DFT results

hexagonal MnTe(10-10) deposited on B3 AlSb(110) by r2SCAN+rVV10 with HSE06 band edges => valence offset (film less substrate) 0.18 eV, conduction offset (film less substrate) -0.31 eV
AlP0.75Sb0.25/In0.5625Ga0.4375P on GaAs(001) by HSE06 + spin-orbit coupling => electron barrier from the first layer into the second 0.221 eV, hole barrier from the first layer into the second 0.110 eV, calculated first layer's gap 1.504 eV, calculated second layer's gap 1.835 eV
interface of ZnS0.25Se0.75 with Hg0.5625Mg0.4375S on GaAs(001) by HSE06 + spin-orbit coupling => electron barrier from the first layer into the second -1.054 eV, hole barrier from the first layer into the second 0.388 eV, calculated first layer's gap 2.423 eV, calculated second layer's gap 1.757 eV
D8m W5Si3(101) with a cubic ScPd3(111) overlayer by r2SCAN+rVV10 => work of separation 3.89 J/m², shortest distance across 2.41 Å, contact potential -0.21 eV
amorphous La0.9Zr0.1O0.94N0.4 on GaN by r2SCAN with hybrid band edges (remark: a learned potential made the glass; this method failed a lab check: barrier for electrons) => electron barrier 0.616 eV
film of YGa on ZnSe(110) by r2SCAN with HSE06 band edges (remark: this method failed its lab check) => electron barrier 0.31 eV, hole barrier 1.98 eV
ReB2 on InAlAs2(110) by r2SCAN with HSE06 band edges (remark: this method failed its lab check) => electron barrier 0.18 eV, hole barrier 1.18 eV
orthorhombic SnS(100) with a B1 MgO(100) overlayer by r2SCAN+rVV10 => work of separation 0.44 J/m², shortest distance across 3.04 Å, interface dipole -0.26 eV
β-SiB3(010) with a hexagonal Sr(10-11) overlayer by r2SCAN+rVV10 => shortest distance across 2.70 Å, interface dipole -2.73 eV
half-Heusler NdPdBi(100) with a cubic ErSb(100) overlayer by r2SCAN+rVV10 (remark: this method failed a lab check: work of separation) => work of separation 1.29 J/m²
Pd host with Rh solute at T = 900 K by r2SCAN => free energy of segregation to grain boundaries -0.111 eV, segregation energy at the deepest site -0.174 eV, volume added per dissolved atom -1.306 Å³
interface of InAs with In0.875Ga0.125P0.625Sb0.375 on InP(001) by HSE06 + spin-orbit coupling => electron barrier from the first layer into the second 0.497 eV, calculated first layer's gap 0.319 eV
film of Nb4N5 on ZnO(0001) by r2SCAN with HSE06 band edges (remark: this method failed its lab check) => electron barrier -0.12 eV, hole barrier 2.62 eV
AlSb–amorphous Al2O3 interface by r2SCAN with HSE06 band edges (remark: a learned potential made the glass; doubtful) => hole barrier 4.795 eV
interface of Zn0.375Mg0.625S with ZnS on Zn0.375Mg0.625S(001) by HSE06 + spin-orbit coupling => electron barrier from the first layer into the second -0.153 eV, hole barrier from the first layer into the second -0.698 eV, calculated first layer's gap 3.982 eV, calculated second layer's gap 3.131 eV
Pnma YF3(010) on Cmce Ba5Sb4(201) by r2SCAN+rVV10 => work of separation 0.73 J/m², shortest distance across 2.48 Å, interface dipole 0.69 eV
largely disordered AlPd–amorphous Al2O3 interface, with 7 interfacial O atoms per nm² by r2SCAN (remark: a learned potential made the glass) => work function of the parted electrode 4.990 eV
wurtzite-kesterite Ag2ZnSiS4(010) with a cubic LaTe(100) overlayer by r2SCAN+rVV10 (remark: this method failed a lab check: work of separation) => work of separation 0.70 J/m²
amorphous Al2Ti2O7/SiGe insulator-semiconductor interface by dielectric-dependent PBE0 (remark: a learned potential made the glass; this method failed its lab check) => calculated insulator gap 5.570 eV
hexagonal Mg(10-11)/zircon-type HfSiO4(100) contact by r2SCAN+rVV10 with HSE06 band edges (remark: this method failed a lab check: a barrier's change between two metals on one substrate) => electron barrier 1.87 eV, hole barrier 5.42 eV
Ir3Hf–amorphous HfO2 interface by r2SCAN with HSE06 band edges (remark: a learned potential made the glass; doubtful) => hole barrier 3.623 eV
1L-arsenene on a 1T-TaS2 electrode by r2SCAN+rVV10 => unrelaxed work of separation 0.266 J/m², spacing 3.322 Å, work function of the contact 5.207 eV, change of vacuum level on adding the sheet -0.316 eV
film of Pd(111) on B-terminated Ta2B(001) by r2SCAN+rVV10 => spacing 1.60 Å
HfSSe on Sb2Te3 by HSE06 with r2SCAN's spin-orbit shift => calculated lower sheet's gap 0.718 eV, calculated upper sheet's gap 1.411 eV